Calculations on Fe3Ru3Ag (space group P6/mmm) with r2SCAN yield a volume of 14 Å³/atom.